Calculated properties

With optB88-vdW//r2SCAN+rVV10, we obtain for GeCl4 adsorbed on dried amorphous SiO2, with strained, exposed Si and 1.4 free OH per nm² (1.45 nm² cell) (remark: not checked against measurements; one patch of a glass that a learned potential made; the slab has a lower form) a molecular adsorption energy (negative if bound) of -0.74 eV. With r2SCAN+rVV10, we obtain for tricarbonyl(trimethylenemethane)ruthenium adsorbed on a full inhibitor layer of (dimethylamino)trimethylsilane (bound by SiMe3(NMe2) → SiC5H14N* + ½ H2; 2.0 per nm²), less one molecule per cell, on clean Mo(110) surface (lateral cell area: 1.54 nm²) (remark: not checked against measurements; the adsorbed molecule has taken so much charge that it has all but reacted) a molecular adsorption energy (negative if bound) of -5.61 eV. Calculations on (ethylcyclopentadienyl)(pyrrolyl)ruthenium adsorbed on a full inhibitor layer of acetic acid (bound by AcOH + NH2* → C2H3O2* + NH3; 4.3 per nm²), less one molecule per cell, on amorphous Si3N4 with 4.3 NH2 and 4.3 NH per nm² (1.16 nm² cell) with ωB97M-V//r2SCAN+rVV10 (remark: not checked against measurements; one patch of a glass that a learned potential made; the slab has a lower form) yield a molecular adsorption energy (negative if bound) of -1.20 eV. With r2SCAN+rVV10, we obtain for HfCl4 adsorbed on a full inhibitor layer of bis(dimethylamino)dimethylsilane (bound by SiMe2(NMe2)2 + H* → SiC4H12N* + C2H7N; 1.8 per nm²) on a-Al2O3 with an OH site density of 7.2 sites/nm² (lateral cell area: 1.11 nm²) (remark: not checked against measurements; includes a rearrangement of the surface; one patch of a glass that a learned potential made; the slab has a lower form) a molecular adsorption energy (negative if bound) of -1.46 eV.